compound; system; functional; remark; result
gas-phase dissociative electron attachment e⁻ + GeMe2(NMe2) → GeMe2⁻ + NMe2; -; PBE0-D3(BJ)//ωB97X-D3(BJ); not checked against measurements; 0 K thermochemical limit for the reaction 1.46 eV
amorphous SiO2 with 4.1 OH per 100 Å² of surface; "reaction [C2HN3]H* + RuO4 → [C2HN3]ORuO2(OH)* at a full inhibitor layer of 1,2,4-triazole (bound by triazole + OH* → C2H2N3* + H2O; 3.4 per nm²), simulation cell cross-section 1.45 nm²"; rev-vdW-DF2//r2SCAN+rVV10; "not checked against measurements; one patch of a glass that a learned potential made; the slab has a lower form"; "transition-state energy relative to the separated reactants 0.69 eV; activation barrier from the adsorbed state 1.06 eV; energy change of reaction from isolated reactants to adsorbed products -1.28 eV"
gas-phase ion-pair formation e⁻ + GaMe3(SMe2) → GaMe3⁻ + Me2S⁺ + e⁻; -; B2GP-PLYP-D3(BJ)//ωB97X-D3(BJ); not checked against measurements; 0 K thermochemical limit for the reaction 9.31 eV
Al(N(CH3)2)I* decomposition to AlI* and N(CH3)2* on the Al termination of Al3Ti(110); -; optB88-vdW//rev-vdW-DF2; this method puts whole depositions too far uphill; reaction energy with each species adsorbed separately 0.47 eV
bond scission of adsorbed CHNH2 that gives CHNH* and H* on ruthenium (10-11); -; non-spin-polarized r2SCAN+rVV10//rev-vdW-DF2 in VASP; "the same calculation in rev-vdW-DF2 missed its lab check; these minima needn't be the lowest"; "Ea (forward, from the last local minimum before the TS) 0.445 eV; ETS − E(local minimum just after the TS) 1.458 eV"
gas-phase dissociative ionization e⁻ + SiCp → Si⁺ + Cp + 2 e⁻; -; r2SCAN-D4//ωB97X-D3(BJ); not checked against measurements; 0 K thermochemical limit for the reaction 11.35 eV
chlorine interstitial (Cl_i) in amorphous Ga-Zn oxide with Ga:Zn = 5:1; charge -1, as a chloride ion, with Cl bonded to Ga at 2.26 Å; r2SCAN; a learned potential made the glass; "highest defect-mode frequency in the harmonic, fixed-host approximation 279 cm-1; Bader charge of that Cl -0.66 e"
reaction Rh(MeCp)(chd)* + O* → Rh(cyclo[CH2CHCHCHCHCH])(MeCp)* + OH* on Rh(211); chd: 1,3-cyclohexadiene; harmonic transition-state theory on r2SCAN+rVV10//rev-vdW-DF2; "the same calculation in rev-vdW-DF2 missed its lab check on barriers; the slab's lower magnetic state isn't used"; "log10 of the forward rate coefficient in s⁻¹ per surface site at 200 °C, for unit coverages of the reactants 0.3; log10 of the forward rate coefficient in s⁻¹ per surface site at 300 °C, for unit coverages of the reactants 2.6; log10 of the forward rate coefficient in s⁻¹ per surface site at 400 °C, for unit coverages of the reactants 4.2"